{"formula": "amorphous SiO2 with 4.1 OH per nm²", "case": "reaction O-[C3H9Si]* + AlCl3 → O-AlCl2* + [C3H9Si]Cl at a full inhibitor layer of (dimethylamino)trimethylsilane (bound by SiMe3(NMe2) + H* → SiC3H9* + C2H7N; 2.8 per nm²), less one molecule per cell,, 1.45 nm² cell, gas at 10 Pa", "xc": "transition-state theory on ωB97M-V//r2SCAN+rVV10", "remark": "not checked against measurements; one patch of a glass that a learned potential made; the slab has a lower form; with estimated vibrations", "common logarithm of the forward reaction rate coefficient (per second, from the adsorbed state) at 250 °C": -1.2}
{"formula": "amorphous Al2O3 with 7.2×10¹⁴ OH/cm²", "case": "reaction MoO2Br2 → MoO2Br* + Br* at a full inhibitor layer of bis(dimethylamino)dimethylsilane (bound by SiMe2(NMe2)2 + H* → SiC4H12N* + C2H7N; 1.8 per nm²), less one molecule per cell,, 1.11 nm² slab cell, gas phase at 10 Pa", "xc": "transition-state theory on optB88-vdW//r2SCAN+rVV10", "remark": "not checked against measurements; one patch of a glass that a learned potential made; the slab has a lower form; with estimated vibrations", "common logarithm of the forward reaction rate coefficient (per second, from the adsorbed state) at 400 °C": 3.0}
{"formula": "amorphous HfO2 with 6.7×10¹⁴ OH/cm²", "case": "reaction MoO2Cl2 → MoO2Cl* + Cl* at a full inhibitor layer of acetylacetone (enol) (bound by Hacac + OH* → C5H7O2* + H2O; 3.3 per nm²), less one molecule per cell,, 1.19 nm² slab cell, gas phase at 10 Pa", "xc": "transition-state theory on optB88-vdW//r2SCAN+rVV10", "remark": "not checked against measurements; from a constrained structure, not a true saddle; one patch of a glass that a learned potential made; the top may be a constrained point on the way into the layer; with estimated vibrations", "common logarithm of the forward reaction rate coefficient (per second, from the adsorbed state) at 400 °C": 3.1}
{"formula": "O-MoO2Cl*-bearing amorphous Ta2O5 surface with 4.7 OH per nm², made by O-H* + MoO2Cl2 → O-MoO2Cl* + HCl", "case": "reaction MoO2Cl* + H2 → MoHOCl(OH)*, 1.27 nm² slab cell, gas phase at 10 Pa", "xc": "transition-state theory on ωB97M-V//r2SCAN+rVV10", "remark": "not checked against measurements; one patch of a glass that a learned potential made; the adsorbed and transition states count from slightly different forms of the surface; the precursor's own reaction is doubtful; the reference surface relaxed to a lower form; the slab has a lower form; with estimated vibrations", "common logarithm of the forward reaction rate coefficient (per second, from the adsorbed state) at 250 °C": -5.3}
{"formula": "bare W(110)", "case": "reaction [C4H7O]* + Hf(OtBu)4 → OtBu* + [C4H7O]Hf(OtBu)3* (Hf(OtBu)4 = tetrakis(tert-butoxo)hafnium) at a full inhibitor layer of butanal (bound by butanal → C4H7O* + ½ H2; 4.0 per nm²), less one molecule per cell,, 1.48 nm² cell, gas at 10 Pa", "xc": "transition-state theory on optB88-vdW//r2SCAN+rVV10", "remark": "not checked against measurements; from a constrained structure, not a true saddle; with estimated vibrations", "common logarithm of the forward reaction rate coefficient (per second, from the adsorbed state) at 250 °C": -19.1}
{"formula": "hydroxylated monoclinic ZrO2(-111), with 4.5 bridging OH per nm²", "case": "reaction HfCp(OMe)3 → Hf(C5H5)(OMe)2* + OMe* (with one of the surface's OH pulled off it and onto the Hf; HfCp(OMe)3 = (cyclopentadienyl)trimethoxohafnium), 1.33 nm² cell, gas at 10 Pa", "xc": "transition-state theory on optB88-vdW//r2SCAN+rVV10", "remark": "r2SCAN+rVV10 missed its lab check on sticking probabilities; includes a rearrangement of the surface; with estimated vibrations", "common logarithm of the forward reaction rate coefficient (per second, from the adsorbed state) at 250 °C": 4.1}
{"formula": "β-Si3N4(0001) with mixed OH/NH termination (6.0 and 6.0 groups per nm², respectively)", "case": "reaction O-[C4H12NSi]* + MoO2Cl2 → O-MoOCl2(O[C4H12NSi])* at a full inhibitor layer of bis(dimethylamino)dimethylsilane (bound by SiMe2(NMe2)2 + H* → SiC4H12N* + C2H7N; 2.0 per nm²), less one molecule per cell,, 1.50 nm² slab cell, gas phase at 10 Pa", "xc": "transition-state theory on rev-vdW-DF2//r2SCAN+rVV10", "remark": "not checked against measurements; the slab has a lower form; with estimated vibrations", "common logarithm of the forward reaction rate coefficient (per second, from the adsorbed state) at 400 °C": -4.0}
{"formula": "amorphous MoO3 with 4.1 OH per nm² (a model of molybdenum's native oxide)", "case": "reaction [C6H6N]* + HfCl4 → Cl* + [C6H6N]HfCl3 at a full inhibitor layer of aniline (bound by aniline + OH* → C6H6N* + H2O; 2.7 per nm²), 1.46 nm² cell, gas at 10 Pa", "xc": "transition-state theory on HSE06-D3(BJ)//r2SCAN+rVV10", "remark": "not checked against measurements; from a constrained structure, not a true saddle; one patch of a glass that a learned potential made; the products lie above the transition state; with estimated vibrations", "common logarithm of the forward reaction rate coefficient (per second, from the adsorbed state) at 250 °C": -5.4}